DFT results

compound	symmetry	system	method	remark	result	observed
ScTa2O5N	P21/c	-	HSE06	-	calculated minimum direct band gap 3.81 eV; density 8.61 g/cm³; energy relative to competing phases 26 meV/atom	-
Ta2O5	I4/m	(100) slab	r²SCAN	-	surface energy σ 1.0 J/m^2	-
Cs4Au3	R-3m	(01-18) slab	r2SCAN+rVV10	-	surface energy σ 0.2 J/m^2	-
Pr2NiSn6	Cmmm	(150) slab, no spin	r²SCAN	-	surface energy σ 0.9 J/m^2	-
Tl4ZrS4	P-1	-	r2SCAN+rVV10	-	formation energy from the elements -0.9 eV/atom	-
LiCu3Zr2O6	P63/mcm	(11-22) slab	r²SCAN	-	surface energy σ 1.0 J/m^2	-
KRu4Ga2Al3	P4/nmm	-	r2SCAN+rVV10	-	density 5.80 g/cm³; cohesive energy (E_coh) 4.94 eV/atom; N(E_F) 0.665 per eV per atom	-
Hf3Ge	I-4	-	r²SCAN	-	density 12.46 g/cm³; energy relative to competing phases 23 meV/atom; cohesive energy (E_coh) 6.31 eV/atom; N(E_F) 0.78 per eV per atom	-
Ag3AuRu2(SO4)6	P-1	-	r²SCAN	-	V/N 13 Å3/atom	-
Sc11Ti8Sb8Te3	I4/mmm	-	GGA-PBEsol	-	magnetic moment per atom 0.0 μ_B/atom	-
Na2CaTeBr2	Ibam	(010) slab, against: InP	HSE06, as a correction to r2SCAN	from the mean of two faces 0.6 eV apart	IP (HSE06) 5.13 eV; E_vac − E_C (HSE06) 1.69 eV	-
Hf26N35	C2/m	-	r²SCAN	-	bulk modulus B 205 GPa	-
CrCoB	Pnma	-	GGA-PBEsol	-	shear modulus G 169 GPa; E-modulus 431 GPa	-
TeS	P3221	-	HSE06+D3	-	magnetic moment per atom 0.0 μ_B/atom	-
Ba2Cu3O6	P4212	-	HSE06	-	calculated band gap E_g 1.8 eV	-
LaNi2Ir3	P6/mmm	-	phonons alone in r2SCAN, at 300 K	-	electronic mean free path ℓ at T = 300 K calculated with r²SCAN 4.3 nm	-
Ruddlesden–Popper SrPr2Al2O7	-	-	r2SCAN+rVV10	-	energy separation to the next conduction band at the CBM 1.85 eV; smallest energy separation to the next band among states near the valence band maximum 0.00 eV; hole effective mass in the lightest direction 0.95 m_e; magnitude of the exchange splitting of the valence band edge 0.00 eV; splitting between the top two valence bands at the VBM 0.02 eV	-
NiGaSn	F-43m	-	r²SCAN	-	shear modulus G 45 GPa; E-modulus 118 GPa	-
BaLa5AlO2Te	P4/mmm	-	r2SCAN+rVV10	-	bulk modulus B 65 GPa	-
Na3CaTi4Si8O24	P2	-	r²SCAN	-	density 3.42 g/cm³; energy relative to competing phases 19 meV/atom; cohesive energy (E_coh) 6.22 eV/atom	-
CuBe2GaS4	I-4	phosphorus replacing sulfur	the study of a defect (r2SCAN, against HSE06's band edges)	-	ΔE_f of the defect at midgap under optimal growth conditions for its formation 0.96 eV	-
Ni6RuAl5Si3	R3m	-	r²SCAN	-	bulk modulus B 182 GPa	-
Sr4GeTe2	I-42d	(101) surface	r2SCAN+rVV10	may be polar	surface energy σ 0.7 J/m^2	-
Nb2Fe2GeSi	Pmc21	-	r²SCAN	-	largest site-resolved magnetic moment 2.50 Bohr magnetons; saturation magnetization 0.00 T; abs((N_↑ − N_↓)/(N_↑ + N_↓)) at E_F 0.00 %; energy gain of the FM state over the most stable alternative spin configuration -50 meV per magnetic atom	-
Zn2GaPN4	I-4	-	DD-RSH-CAM	-	calculated fundamental gap at the DD-RSH-CAM level 4.52 eV	-
Be2GeSiAs4	I-4	(116) slab	r²SCAN	-	surface energy σ 1.1 J/m^2	-
Cs8PdI6	P4/mmm	(114) slab	r2SCAN+rVV10	-	surface energy σ 0.2 J/m^2	-
AlF3	Pmmn	-	r²SCAN	-	density 2.59 g/cm³; energy relative to competing phases 31 meV/atom; cohesive energy (E_coh) 5.40 eV/atom	AlF3 (R-3c): cohesive energy = 5.35 eV per atom (heats of formation); AlF3 (trigonal, R-3c): density = 3.1 g/cm³
Sc2ZrC2Bi2	R-3m	-	r2SCAN+D4	-	density 7.40 g/cm³; energy relative to competing phases 73 meV/atom; N(E_F) 0.22 per eV per atom	-
Y4O5Te	P-3m1	(01-12) slab	r²SCAN	-	surface energy σ 0.7 J/m^2	-
CoVO4	P-1	-	r2SCAN+U	-	density 5.28 g/cm³	-
Mg8AlTe6Se3	P1	-	HSEsol	-	density 3.74 g/cm³	-